Calculated properties

formula  case  theory  remark  result
clean tungsten (110) surface  reaction Si(OH)(OtBu)3 → Si(OtBu)3* + OH* (Si(OH)(OtBu)3 = tris(tert-butoxy)(hydroxy)silane) at a full inhibitor layer of aniline (bound by aniline → C6H6N* + ½ H2; 2.7 per nm²), in-plane cell area 1.48 nm², pressure of the gas 10 Pa  transition-state theory on rev-vdW-DF2//r²SCAN+rVV10  not checked against measurements; from a constrained structure, not a true saddle; with estimated vibrations  base-10 logarithm of the unimolecular rate constant from the adsorbed state in s⁻¹ at 250 °C -4.3
β-Si3N4(0001) with 6.0 OH and 6.0 NH per nm², carrying the product of O-H* + Ru(PhEt)(Et-chd) → O-Ru(PhEt)(Et-chd·H)*  reaction Ru(PhEt)(Et-chd·H)* + H2 → Ru(Et-chd·H)(H2)* + PhEt (with further changes of bonds), in-plane cell area 1.50 nm², pressure of the gas 10 Pa  transition-state theory on rev-vdW-DF2//r²SCAN+rVV10  not checked against measurements; a lower path may exist; from a constrained structure, not a true saddle; the ligand could probably leave far faster unaided; the slab has a lower form; with estimated vibrations  base-10 logarithm of the unimolecular rate constant from the adsorbed state in s⁻¹ at 250 °C -0.4
clean copper (111) surface  reaction Ta(NtBu)(NMe2)3 → Ta(NtBu)(NMe2)2* + NMe2* (Ta(NtBu)(NMe2)3 = (tert-butylimido)tris(dimethylamido)tantalum), in-plane cell area 1.48 nm², pressure of the gas 10 Pa  transition-state theory on optB88-vdW//r²SCAN+rVV10  r2SCAN+rVV10 missed its lab check on sticking probabilities  base-10 logarithm of the unimolecular rate constant from the adsorbed state in s⁻¹ at 250 °C 7.3
clean (100) surface of TiN  reaction [C6H5O]* + MoCl5 → Cl* + [C6H5O]MoCl4 at a full inhibitor layer of phenol (bound by phenol → C6H5O* + ½ H2; 5.6 per nm²), in-plane cell area 1.78 nm², pressure of the gas 10 Pa  transition-state theory on rev-vdW-DF2//r²SCAN+rVV10  not checked against measurements; from a constrained structure, not a true saddle; its electronic state is in doubt; the adsorbed precursor is ionized, so this holds only at about one per cell; with estimated vibrations  base-10 logarithm of the unimolecular rate constant from the adsorbed state in s⁻¹ at 400 °C -36.7
clean ruthenium (0001) surface  reaction Ru(acac)3 → Ru(acac)2* + acac* (Ru(acac)3 = tris(acetylacetonato)ruthenium) at a full inhibitor layer of butanethiol (bound by BuSH → C4H9S* + ½ H2; 5.7 per nm²), less one molecule per cell,, in-plane cell area 1.57 nm², pressure of the gas 10 Pa  transition-state theory on rev-vdW-DF2//r²SCAN+rVV10  not checked against measurements; a structure isn't fully relaxed; a surface atom is drawn up, over an unknown barrier; from a constrained structure, not a true saddle; with estimated vibrations  base-10 logarithm of the unimolecular rate constant from the adsorbed state in s⁻¹ at 250 °C -50.5
hydroxylated m-HfO2(-111) (2.3 terminal OH/nm², 2.3 bridging OH/nm²)  reaction O-[C3H9Si]* + Ru(EtCp)2 → O-Ru(EtCp)* + [C3H9Si]EtCp (Ru(EtCp)2 = bis(ethylcyclopentadienyl)ruthenium) at a full inhibitor layer of (dimethylamino)trimethylsilane (bound by SiMe3(NMe2) + H* → SiC3H9* + C2H7N; 3.1 per nm²), less one molecule per cell,, in-plane cell area 1.31 nm², pressure of the gas 10 Pa  transition-state theory on optB88-vdW//r²SCAN+rVV10  not checked against measurements; from a constrained structure, not a true saddle; the reference layer relaxed to a lower form; with estimated vibrations  base-10 logarithm of the unimolecular rate constant from the adsorbed state in s⁻¹ at 250 °C -28.1
amorphous Al2O3 with 7.2 OH per nm²  reaction O-[C3H9Si]* + WOCl4 → O-WOCl3* + [C3H9Si]Cl at a full inhibitor layer of (dimethylamino)trimethylsilane (bound by SiMe3(NMe2) + H* → SiC3H9* + C2H7N; 2.7 per nm²), less one molecule per cell,, 1.11 nm² cell, gas at 10 Pa  transition-state theory on ωB97M-V//r²SCAN+rVV10  not checked against measurements; one patch of a glass that a learned potential made; the slab has a lower form; with estimated vibrations  base-10 logarithm of the unimolecular rate constant from the adsorbed state in s⁻¹ at 400 °C 2.7
amorphous SiO2 with 4.1 OH per nm²  reaction O-H* + MoO2Cl2 → O-MoO2Cl* + HCl at a full inhibitor layer of butanoic acid (bound by nPrCOOH + OH* → C4H7O2* + H2O; 3.4 per nm²), 1.45 nm² cell, gas at 10 Pa  transition-state theory on r²SCAN+rVV10  not checked against measurements; an unconfirmed saddle; one patch of a glass that a learned potential made; the slab has a lower form; with estimated vibrations  base-10 logarithm of the unimolecular rate constant from the adsorbed state in s⁻¹ at 400 °C 1.3
disordered RuO2 on Ru(0001) with an OH density of 3.8 nm⁻² (ruthenium native-oxide model)  reaction Ru(chd)(CO)3 → Ru(chd)(CO)2* + CO* (Ru(chd)(CO)3 = tricarbonyl(1,3-cyclohexadiene)ruthenium), in-plane cell area 1.57 nm², pressure of the gas 10 Pa  transition-state theory on optB88-vdW//r²SCAN+rVV10  r2SCAN+rVV10 missed its lab check on sticking probabilities; a lower, reacted state exists; its electronic state is in doubt; one patch of a glass that a learned potential made; with estimated vibrations  base-10 logarithm of the unimolecular rate constant from the adsorbed state in s⁻¹ at 250 °C 3.1
amorphous InGaZnO4 with 6.9 OH/nm²  reaction [C6H6N]* + Ru(tmm)(CO)3 → [C6H6N]Ru(tmm)(CO)2* + CO (Ru(tmm)(CO)3 = tricarbonyl(trimethylenemethane)ruthenium) at a full inhibitor layer of aniline (bound by aniline + OH* → C6H6N* + H2O; 4.3 per nm²), in-plane cell area 1.16 nm², pressure of the gas 10 Pa  transition-state theory on HSE06-D3(BJ)//r²SCAN+rVV10  not checked against measurements; from a constrained structure, not a true saddle; one patch of a glass that a learned potential made; the slab has a lower form; with estimated vibrations  base-10 logarithm of the unimolecular rate constant from the adsorbed state in s⁻¹ at 250 °C -28.4
clean cobalt (0001) surface  reaction [C6H5N]H* + CoCp(CO)2 → [C6H5N]Co(CO)2* + CpH (CoCp(CO)2 = dicarbonyl(cyclopentadienyl)cobalt) at a full inhibitor layer of aniline (bound by aniline → C6H6N* + ½ H2; 2.0 per nm²), in-plane cell area 1.47 nm², pressure of the gas 10 Pa  transition-state theory on rev-vdW-DF2//r²SCAN+rVV10  not checked against measurements; with estimated vibrations  base-10 logarithm of the unimolecular rate constant from the adsorbed state in s⁻¹ at 250 °C -2.4
amorphous MoO3 with 4.1 OH per nm² (a model of molybdenum's native oxide)  reaction O-H* + Ru(tmm)(CO)3 → O-Ru(CO)3(tmm·H)* (Ru(tmm)(CO)3 = tricarbonyl(trimethylenemethane)ruthenium) at a full inhibitor layer of aniline (bound by aniline + OH* → C6H6N* + H2O; 2.7 per nm²), 1.46 nm² cell, gas at 10 Pa  transition-state theory on rev-vdW-DF2//r²SCAN+rVV10  not checked against measurements; a surface atom is drawn up, over an unknown barrier; from a constrained structure, not a true saddle; one patch of a glass that a learned potential made; with estimated vibrations  base-10 logarithm of the unimolecular rate constant from the adsorbed state in s⁻¹ at 250 °C 0.6
wurtzite CoO(0001) with 5.7 bridging OH per nm² (a model of native cobalt oxide)  reaction O-[C3H9Si]* + HfCl4 → O-HfCl3* + [C3H9Si]Cl at a full inhibitor layer of (dimethylamino)trimethylsilane (bound by SiMe3(NMe2) + H* → SiC3H9* + C2H7N; 2.8 per nm²), less one molecule per cell,, in-plane cell area 1.40 nm², pressure of the gas 10 Pa  transition-state theory on HSE06-D3(BJ)//r²SCAN+rVV10  not checked against measurements; a higher saddle may lie on the way; from a constrained structure, not a true saddle; with estimated vibrations  base-10 logarithm of the unimolecular rate constant from the adsorbed state in s⁻¹ at 250 °C -11.2